Simulation summary

According to DFT-LDA, CsTlCu2Cl4 [I222] has a theoretical smallest valence-to-conduction band gap at the same k-point of 2.763 eV. According to r2SCAN meta-GGA, Pb4SnSSe4 [No. 160] has a theoretical largest energy gap near the Fermi level of 0.414 eV and a theoretical HOMO-LUMO gap of 0.414 eV. At the PET-OMat-S (machine-learned potential) level, neutral v_V in VMnGa intermetallic [No. 107] (27-atom simulation cell, with respect to the elemental phases) shows a formation energy of 1.71 eV. According to rVV10, HgTeCl [No. 2] has a theoretical electronic band gap of 0.42 eV. According to SevenNet-0+D3(BJ) (machine-learned potential), neutral O_i in cadmium tin zinc oxide (CdSn3Zn2O6) [No. 8] (24-atom simulation cell, with respect to the elemental phases) has a formation energy of -1.31 eV. At the TM level, MgCd3Cu6Si2 [P3m1] (remark: doubtful) shows a near-Fermi-level density of states (DOS, window half-width ≈ 0.4 eV) of 0.220 states/eV per atom. According to HSE06 hybrid DFT, neutral V_Bi in a sheet of ordered BiSbS1.5Te1.5 (20-atom simulation cell) (remark: doubtful) has a work function Φ of 5.50 eV. According to DD-r²SCANH, neutral V_K in potassium barium antimonide (KBaSb) [No. 157] (27-atom simulation cell) has a theoretical largest energy gap near the Fermi level of 1.114 eV and a maximum local spin moment of 0.169 μ_B. At the HSE06 hybrid DFT level, Au_Pt in fluorite-type PtSn2 (sublattice concentration 1/8) shows a substitution energy of 1.56 eV. At the r²SCAN+SOC level, the (110) surface of Ti5Mo [P-1] (10.5 Å film) shows a near-Fermi-level density of states (DOS, window half-width ≈ 0.2 eV) of 1.395 states/eV per atom. At the PET-MAD-S 1.6 (machine-learned potential) level, neutral Ru_Bi in Sc6RuBi2 intermetallic [No. 189] (27-atom simulation cell, with respect to the elemental phases) shows a formation energy of 1.22 eV. According to r2SCAN meta-GGA, neutral V_Hf (site 2 of 3) in Hf5Zn intermetallic [No. 123] (supercell size: 24 atoms, chemical potential limit: Zn-rich) has a formation energy of 2.32 eV. According to GGA-PBEsol, PdCu4 intermetallic [No. 12] (remark: doubtful: it relaxed to a cell whose proportions differ from the given one's by over 8%) has a formation energy of -0.06 eV/atom. According to r2SCAN meta-GGA, neutral Ar_i in strontium tantalum oxide (Sr2Ta5O9) [No. 123] (32-atom simulation cell) has a near-Fermi-level density of states (DOS, window half-width ≈ 0.4 eV) of 0.151 states/eV per atom. According to GGA-PBEsol, a neutral Ti vacancy in Ti2TaMo6 [C2/m] (27-atom cell) has a near-Fermi-level density of states (DOS, window half-width ≈ 0.4 eV) of 0.840 states/eV per atom. According to GGA-PBEsol, a (001)-oriented surface of BaIn4Bi2 intermetallic [No. 136] (slab thickness = 8.0 Å) has a surface energy γ of 0.34 J m-2. At the HISS level, a (110)-oriented surface of Y2PtIn intermetallic [No. 123] (slab thickness = 7.5 Å) (remark: doubtful) shows a near-Fermi-level density of states (DOS, window half-width ≈ 0.2 eV) of 0.779 states/eV per atom. According to r²SCAN+SOC, a (110)-oriented surface of Ti4MoIr5 intermetallic [No. 123] (slab thickness = 8.1 Å) has a near-Fermi-level density of states (DOS, window half-width ≈ 0.2 eV) of 0.795 states/eV per atom. According to r2SCAN meta-GGA, BaCaCdPAs (100) [No. 36] (slab thickness = 4.4 Å) has an ionization potential of 2.61 eV. According to HSE06 hybrid DFT, a (110)-oriented surface of magnesium ruthenium rhodium silicide (MgRuRhSi) [No. 216] (slab thickness = 10.5 Å) (remark: doubtful: it includes the strain energy of another functional's geometry) has a surface energy γ of 1.97 J m-2. At the PET-MAD-S 1.6 (machine-learned potential) level, neutral V_Al (site 2 of 3) in Hf2CoAl8 intermetallic [No. 123] (33-atom simulation cell, with respect to the elemental phases) shows a formation energy of 1.67 eV. At the GGA-PBEsol level, the (11-20) surface of Sr2AsI [R-3m] (4.6 Å film) shows an electron affinity χ of 2.30 eV. According to r2SCAN meta-GGA, As_Se in potassium copper selenide (KCuSe) [No. 194] (sublattice concentration 1/8) (remark: doubtful: the moment doesn't fit the electron count, so bands are partly filled on this k-mesh) has a total magnetic moment per cell of 0.529 μ_B and a maximum local spin moment of 0.044 μ_B. According to GGA-PBEsol, PtCu6Zn intermetallic [No. 123] has a near-Fermi-level density of states (DOS, window half-width ≈ 0.4 eV) of 0.286 states/eV per atom.